Calculated properties

compound  space group  system  functional  remark  result
PrCrTeO6  P-31c  (10-12) surface  HSE06, as a correction to r²SCAN+rVV10  4f levels left out  IP (HSE06) 7.38 eV; EA (HSE06, most stable surface) 2.97 eV
Li<sub>2</sub>Ba<sub>2</sub>HfSe<sub>5</sub>  C2/m, No. 12  -  DFT-HSE06  -  net spin moment 0.00 μB per atom
BaSiP<sub>2</sub>  C2/c, No. 15  -  r²SCAN+rVV10  -  volumetric mass density 3.80 g/cm³; energy above the lowest-energy combination of other phases 55 meV per atom; E<sub>coh</sub> per atom 4.37 eV atom⁻¹
Ba<sub>5</sub>Ga<sub>6</sub>O<sub>14</sub>  Cmc2<sub>1</sub>, No. 36  -  DD-RSH-CAM with spin-orbit coupling  -  calculated DD-RSH-CAM E<sub>g</sub>(min. direct) − E<sub>g</sub>(fundamental) 0.10 eV
MnFeSiO<sub>5</sub>  Pnnm, No. 58  neutral O vacancy (V<sub>O</sub>)  r²SCAN+U  -  change in total supercell magnetisation on introducing a vacancy 0.00 μ_B
(11-20) GdPt<sub>2</sub>Zn<sub>3</sub> surface  P6/mmm, No. 191  -  DFT-r2SCAN  -  surface energy per unit area 1.37 J/m2
Sr<sub>6</sub>UO<sub>8</sub>  Fm-3m, No. 225  -  DFT-r2SCAN  -  net spin moment 0.00 μB per atom
Bi<sub>7</sub>TiV<sub>8</sub>O<sub>32</sub>  P1, No. 1  -  DFT-HSE06  -  calculated bandgap 1.72 eV
Ti<sub>6</sub>Ni<sub>2</sub>N  C2/m, No. 12  -  DFT-r2SCAN  -  V/N 14.0 Å^3/atom
nickel digermanide  Cmce, No. 64  -  revTPSS  -  net spin moment 0.00 μB per atom
BaZn<sub>2</sub>O<sub>3</sub>  Cmc2<sub>1</sub>, No. 36  -  HSE06 with spin-orbit coupling where it matters, over all directions  -  conduction-band effective mass 0.34 m₀
Fe<sub>2</sub>Pt  I4<sub>1</sub>/amd, No. 141  F interstitial (F<sub>i</sub>)  DFT-r2SCAN  -  E<sub>bind</sub> (single F interstitial) 2.09 eV; lattice volume expansion due to a single fluorine interstitial 9.1 Å³; ΔM<sub>tot</sub> of the cell on adding one F atom 0.56 μ_B
(017) HfTa<sub>2</sub>B<sub>4</sub> surface  Immm, No. 71  -  DFT-r2SCAN  -  surface energy per unit area 3.55 J/m2
(100) BaSr(O<sub>2</sub>)<sub>2</sub> surface  C2/m, No. 12  -  the study of adsorption in HSE06 (starting from r²SCAN's structures)  -  hybrid-DFT (HSE06) adsorption energy for *F 0.65 eV
(01-18) In<sub>3</sub>Te<sub>2</sub> surface  R-3m, No. 166  -  r²SCAN+rVV10  -  surface energy per unit area 0.40 J/m2
Li<sub>16</sub>Mn<sub>7</sub>SiTe<sub>8</sub>O<sub>48</sub>  R3, No. 146  -  r²SCAN+U  -  K<sub>0</sub> 160 GPa
bismuth platinate  Fd-3m, No. 227  -  an optimally tuned hybrid (PBE-based, with a spin-orbit correction)  -  calculated E<sub>g</sub>^dir − E<sub>g</sub> (optimally tuned hybrid) 0.11 eV
melilite-type Ca<sub>2</sub>Ga<sub>2</sub>GeO<sub>7</sub>  -  -  DFT-r2SCAN  -  ΔE<sub>f</sub> -2.48 eV atom⁻¹
Bi2MgO4  C2/m  Ti on Mg's site  the study of a defect in HSE06 (in r²SCAN's lattice)  -  E<sub>C</sub> − E<sub>D</sub> (HSE06) 0.24 eV; defect acceptor ionization energy E<sub>A</sub> − E<sub>V</sub> calculated with HSE06 3.07 eV
(11-22) NbSn surface  P6<sub>3</sub>/mmc, No. 194  -  DFT-r2SCAN  -  surface energy per unit area 0.39 J/m2
Al2GeTe  I-42d  Co on Al's site  r²SCAN, against HSE06's band edges  -  E<sub>A</sub> − E<sub>V</sub> 0.68 eV; deepest defect level measured from the nearest band edge 0.68 eV
SrZn<sub>15</sub>V<sub>16</sub>O<sub>48</sub>  P1, No. 1  -  r²SCAN+U  the magnetic order is undecided  maximum local moment m<sub>max</sub> 0.79 μ_B; magnetic polarization J 0.22 T; energy of the lowest non-ferromagnetic order relative to the ferromagnetic state 0.0 meV per magnetic atom
(001) Sn<sub>3</sub>Te surface  P4/mmm, No. 123  -  r²SCAN+rVV10  -  E<sub>vac</sub> − E<sub>F</sub> 4.35 eV
Sr<sub>9</sub>Sn<sub>3</sub>O<sub>2</sub>  P-3m1, No. 164  -  DFT-r2SCAN  -  γ (most stable face and termination) 0.56 J/m2